When Sr2La3ScSn2O12 [R3] is calculated with DFT-HSE06, the energy of mixing from SrLa2SnO6 and SrSc2SnO6 in the R3 structure is -23.16 meV/atom.